DFT results

With r²SCAN, we obtain for Y on Ti's site in anatase TiO2 (space group I41/amd) (in its lowest form at each charge) (remark: not checked against measurements) a relaxation volume in charge state -1 with the Fermi level at the valence band maximum of 15.4 Å³, a ΔV_rel (q = -1, E_F = E_C) of 16.0 Å³, a change in formation energy per unit tensile biaxial strain in the (001) plane for charge state -1 with the Fermi level at the valence band maximum of -168 meV/% and a strain sensitivity of the charged-state formation energy at the VBM, q = -1, uniaxial tensile stress along [100], signed per unit tensile strain of -68 meV/%.
Calculations on the reactant complex of the gas-phase ligand exchange Ni(CH2CHCH2)Cp + AlI3 → NiCpI + Al(CH2CHCH2)I2 (singlet) with ωB97X-D3(BJ) yield a Ni-C internuclear distance for the bond broken in going from reactants to products of 1.93 Å, a bond order (Mayer) of the Ni–C bond broken on going from reactants to products of 1.79, an Al-I internuclear distance for the bond broken in going from reactants to products of 2.47 Å, a bond order (Mayer) of the Al–I bond broken on going from reactants to products of 1.15, a r(Ni–I) for the bond made in the reaction of 5.01 Å and a Mayer bond order of the new Ni–I bond made by the reaction of 0.00.
Calculations on a shorted capacitor of wurtzite AlN (0001) between Pt(110) electrodes (8 cation planes thick, fcc Pt strained to fit the film, abrupt single-domain model, planes counted from the interface that the polarization points away from) with r²SCAN+rVV10 (remark: not checked against measurements; an electrode reconstructed) yield an average cation charge from Bader analysis in cation layer 1 of 2.40 e, an average cation charge from Bader analysis in cation layer 2 of 2.40 e, an average cation charge from Bader analysis in cation layer 3 of 2.40 e, an average cation charge from Bader analysis in cation layer 4 of 2.40 e, an average cation charge from Bader analysis in cation layer 5 of 2.40 e and an average cation charge from Bader analysis in cation layer 6 of 2.40 e.
Calculations on the etch step CH3Cl(g) → CH3 (on 1 O) + Cl (on 2 Hf) (CH3Cl breaking its C-Cl bond) on bare m-HfO2(001) surface (1.06 nm² slab cell) with ωB97M-V//r²SCAN+rVV10 (remark: not checked against measurements; the surface is metastable, as it has a lower form) yield an activation energy E_a, referenced to the adsorbed state of 1.93 eV, a transition state energy with respect to the separated reactants of 1.01 eV and an activation energy of the reverse reaction of 3.15 eV.
Calculations on an O vacancy with added F near the interface of amorphous Al2O3 on β-Ga2O3(-201) (distance from interface 1 into the amorphous Al2O3: 1.1 Å) with HSE06 (remark: one site in one model; shallow levels aren't counted) yield a stable charge across the gap of β-Ga2O3 of 1 e.
Calculations on a Zn atom (bonded to 4 O at 1.89 to 2.04 Å) in melt-quenched amorphous InGaZnO4 (quench rate 3 K/ps) (quenched structure 4, no defects) with LAK on r²SCAN geometries (remark: such values missed their lab check; a learned potential made the glass) yield a C_Q(⁶⁷Zn) of 20.3 MHz.
Calculations on MoCl5 adsorbed on amorphous SiO2 with 4.1 Si-CH3 per nm² (coverage 0.69 per nm², intact) with r²SCAN+rVV10 (remark: one small patch, and a learned potential made the glass) yield a Q_Bader(adsorbate), net of 0.00 e, an E_vac(after adsorption) − E_vac(before adsorption) of 0.27 eV and an adsorbate magnetic moment, Hirshfeld spin analysis, magnitude of 1.00 μB.
Calculations on V_O near the interface of orthorhombic Hf0.5Zr0.5O2 with its (100) face on amorphous Al2O3 (site with 2 Al, 1 Hf and 1 Zr neighbors in amorphous Al2O3, 0.0 Å away from interface 1) with HISS (remark: one site in one model; the same calculation in HSE06 missed its lab check) yield a U_eff = E(q+1) + E(q−1) − 2E(q) at q = 0 of 0.76 eV and a U_eff = E(q+1) + E(q−1) − 2E(q) at q = -1 of 0.57 eV.
Calculations on the reaction SiClN(CH3)2* → SiN(CH3)2* + Cl* on Si-terminated NbSi2(10-12) with harmonic transition-state theory on RPBE//rev-vdW-DF2 yield a log10 of the forward rate coefficient in s⁻¹ at 200 °C of 7.6, a log10 of the forward rate coefficient in s⁻¹ at 300 °C of 8.6, a log10 of the forward rate coefficient in s⁻¹ at 400 °C of 9.4 and a log10 of the reverse rate constant in s⁻¹ at 300 °C, per site at unit coverages of 1.6.
Calculations on the gas-phase dissociative ionization e⁻ + BMe3(OH2) → BMe3 + H2O⁺ + 2 e⁻ with ωB97M-V//ωB97X-D3(BJ) (remark: not checked against measurements) yield a thermodynamic energy threshold E_thr at 0 K of 12.53 eV.
With r²SCAN-D4//ωB97X-D3(BJ), we obtain for the gas-phase ion-pair formation e⁻ + OsO2F2 → OsO2F⁺ + F⁻ + e⁻ (remark: not checked against measurements) a thermodynamic energy threshold E_thr at 0 K of 10.43 eV.
Calculations on polar o-HfO2 with 9.38% of the cations replaced by Sr and 4.69% of the O sites left vacant as compensation (at zero stress, single quasirandom Hf29Sr3O61 supercell without domain walls, tensor axes: 1 long axis, 3 along P (P = 0 in fluorite)) with r²SCAN+rVV10 (remark: not checked against measurements; the polar phase is strongly distorted) yield an elastic stiffness constant C44 of 72 GPa, an elastic stiffness constant C55 of 64 GPa and an elastic stiffness constant C66 of 86 GPa.
With r²SCAN + Landauer transport, we obtain for the hcp Ru(0001) / 4 atomic planes of rock-salt HfN(001) / hcp Ru(0001) junction (listed from the bottom up, matched at 5:3:5 surface cells, strained by up to 2.3%, each crystal's close-packed rows turned from the last one's by 14° then 14°) (remark: this method missed its lab check on sharp joins of pure metals; an idealized interface) an area-specific resistance of 3.35 fΩ m², an electron reflection coefficient R (mean) of 85.1 % and a Landauer conductance per unit area of 0.2537 ×10¹⁵ S/m².
Calculations on C at the Al position (C_Al) in zincblende aluminum arsenide (charge state q = 0, spin S = 1/2) with PBEsol (remark: from a small supercell, whose images affect the defect strongly) yield an interatomic separation r(C-As) for the 4 As atoms closest to C of 2.14 Å and a C–As stretching force constant for the 4 nearest As neighbors of 3.3 eV/Å².
Calculations on B at the Al position neighboring a N interstitial (B_Al–N_i) in wurtzite aluminum nitride (space group P63mc) (charge-state-specific ground-state geometry) with HSE06 (remark: the spin is unsure; not checked against measurements) yield a ΔE_f (q = +1, E_F = E_VBM) at a hydrostatic volume change ΔV/V_0 = -1.5% of 23 meV, a ΔE_f (q = +1, E_F = E_VBM) at a hydrostatic volume change ΔV/V_0 = +1.5% of -23 meV, a change in defect formation energy at -2% biaxial strain in the (001) plane for charge state +1, with the Fermi level at the VBM of -11 meV, a change in defect formation energy at +2% biaxial strain in the (001) plane for charge state +1, with the Fermi level at the VBM of 18 meV, a formation enthalpy change of the defect in charge state +1 with uniaxial loading along [100] to -1% strain, preferred orientation, Fermi energy at the valence-band edge of -97 meV and a formation enthalpy change of the defect in charge state +1 with uniaxial loading along [100] to +1% strain, preferred orientation, Fermi energy at the valence-band edge of -39 meV.
With TASK on r²SCAN geometries, we obtain for SnO2 (tetragonal, P42/mnm) with 6.25% P occupancy of the Sn site (1.7×10²¹ cm⁻³) (periodically repeated neutral dopants, lattice constants fixed at the undoped r2SCAN values, no SOC) (remark: not checked against measurements) a scattering potential of the dopant for conduction electrons (product of cell volume and r.m.s. matrix element, wave vector change 0.82 Å⁻¹, 1.90 eV from the band edge) of 3 eV Å³.
With r²SCAN, we obtain for an O atom (bonded to 2 In and 2 Ga; 3.00 Å from the defect) at an O vacancy (charge 0; the missing O was bonded to 3 In and 1 Zn; nearest metals In at 1.9 Å, In at 2.2 Å, Zn at 2.3 Å, In at 2.3 Å and Zn at 3.2 Å) in amorphous In-Ga-Zn oxide (In:Ga:Zn = 4:2:3) (remark: such values missed their lab check; a learned potential made the glass; it may ionize in a larger cell) a NQCC C_Q for ¹⁷O of 2.97 MHz and a quadrupolar asymmetry parameter η_Q of 0.39.
Calculations on Pb at the Hf position (Pb_Hf) in HZO (space group Cmmm) with r²SCAN with HSE06 band edges (remark: spin-orbit coupling matters here, and is left out; the host's gap may be too narrow) yield a trap level E_t − E_v (0/2−) of 2.81 eV and a trap depth E_c − E_t (0/2−) of 2.49 eV.
With scalar-relativistic CCSD(T), we obtain for an isolated neutral In–Tl atom pair (lowest state found, head-on (180° c.m. scattering), c.m. energies) (remark: not checked against measurements) a closest-approach distance at 300 eV of 1.029 Å.
Calculations on the gas-phase reaction Al(C2H5)2(CH3) → Al(C2H5)(CH2)(CH3) + CH3 with a collision-limit estimate on ωB97M-V//PBE0-D3(BJ) with Lindemann falloff (remark: not checked against measurements) yield an upper bound on the rate constant as log10(k/s⁻¹), 300 °C, 100 Pa N2 of -12.3.
Calculations on one Zn atom on free-standing monolayer 1H-MoS2 with one Mo vacancy with HSE06+rVV10 on r²SCAN+rVV10 geometries (remark: the same calculation in r2SCAN+rVV10 missed its lab check) yield an E_ads at the most favorable site, referenced to the isolated atom, positive for binding of 4.20 eV and an energy at the most stable site relative to an adatom on the pristine sheet of -3.99 eV.
With LAK on r²SCAN geometries, we obtain for a Zn atom (bonded to 4 O; 3.56 Å from the defect) at an O vacancy (charge +2; the missing O was bonded to 1 Ga and 2 Zn; nearest metals Zn at 2.4 Å, Zn at 2.5 Å, Ga at 3.0 Å, Zn at 3.6 Å and Zn at 3.6 Å) in amorphous InGaZnO_x (In/Ga/Zn molar ratio 1/1/2) (remark: such values missed their lab check; a learned potential made the glass) a C_Q(⁶⁷Zn) of 25.2 MHz.
Calculations on HfO2 + 6.25 at.% Si (cation basis), orthorhombic Pbca, antipolar (σ = 0, single SQS configuration, Hf30Si2O64) with LDA (remark: not checked against measurements) yield an energy relative to the polar orthorhombic Pca2_1 phase of 8.8 meV per formula unit.
Calculations on Sn-doped polar orthorhombic Hf0.5Zr0.5O2 (Pca2₁) with Sn on 18.8% of cation sites (at zero stress, single quasirandom Hf13Zr13Sn6O64 supercell without domain walls, tensor axes: 1 long axis, 3 along P (P = 0 in fluorite)) with r²SCAN (remark: not checked against measurements) yield a d33,f with in-plane substrate clamping, along c of -7.17 pm/V.
With PBE0-D3(BJ)//ωB97X-D3(BJ), we obtain for dissociative ionization of gaseous SiH2Br2 into SiHBr2 + H⁺ + 2 e⁻ by electron impact (remark: not checked against measurements) a thermodynamic energy threshold E_thr at 0 K of 17.22 eV.
Calculations on a C atom (in CH3Al; bonded to 3 H and Al) of the adsorbed product of the step O-H* + O-AlMe2* → (O)2AlMe* + CH4 (earlier: AlMe3 monomer binds at O-H and loses Me as CH4) on hydroxylated α-Al2O3(0001) slab carrying 15.3 bridging OH groups per square nanometer of surface (adsorbed at an areal density of 0.73/nm²) with r²SCAN on r²SCAN+rVV10 geometries (remark: the product may have lower forms) yield a ground-state Bader charge of C of -0.64 e, a Bader charge on C in the core-hole state, including the charge of the hole of -1.35 e and an increase in the adsorbate's Bader electron population with the core hole (an overestimate of the charge transfer) of 0.12.
With vdW-DF2, we obtain for BMe3 adsorbed on Ru(0001), with a full layer of H in fcc hollows (adsorbed as the whole molecule, 0.99 per square nanometre) (remark: not checked against measurements) an E_ads (negative for stable adsorption) of -0.36 eV.
Calculations on one Rh atom on free-standing monolayer 1H-TaS2 with O in place of one S of the upper face (at the transition state for passing through) with rev-vdW-DF2 yield a distance of closest approach between Rh and S atoms of 2.42 Å and a deformation energy of the sheet of 3.54 eV.
With r²SCAN-D4/SMD//B3LYP-D4 with no outer waters, we obtain for the aqueous conversion of [Zn(NH2OH)(OH)(H2O)4]⁺ (octahedral, singlet, ligand bound by 1 amine N, protonated at O on N) to [Zn(NH2OH)(OH)(H2O)2]⁺ (tetrahedral, singlet, ligand bound by 1 amine N, protonated at O on N) (balanced by liquid water; ligand, in any protonation state: hydroxylamine) (remark: not checked against measurements) a ΔG⦵ at 25 °C of 14.3 kJ/mol.
Calculations on fluorine substituting for oxygen in amorphous indium gallium oxide with In:Ga = 1:2 (on a threefold-coordinated O site with Ga neighbors at 1.87, 1.88 and 2.04 Å in the pristine host) with r²SCAN (remark: a learned potential made the glass; not checked against measurements; one site in one model) yield a reaction energy E_r for occupying the vacant O site from ½F2 (charge state going from 0 to +1, electron chemical potential at the CBM, negative if downhill) of -4.93 eV and a reaction energy E_r for occupying the vacant O site from ½F2 (charge state going from +2 to +1, electron chemical potential at the CBM, negative if downhill) of -4.31 eV.
With HSE06, we obtain for Pd at the W position (Pd_W) in 2H-tungsten disulfide a ZPL of the conduction-band-to-defect transition (initial charge state 0) of 0.94 eV.
Calculations on the ligand transfer F* + Si(CH3)4 → CH3* + SiF(CH3)3, which hands CH3 to a top Al atom (originally bonded to 4 F and 2 O) on amorphous AlOF (1.39 nm² slab cell) with rev-vdW-DF2//r²SCAN+rVV10 (remark: not checked against measurements; one site of one small amorphous model; the ligand ends on another atom; the starting site has a lower form) yield a reaction energy from the separated reactants to the separated products of 0.60 eV and a desorption energy of the volatile product of 0.04 eV.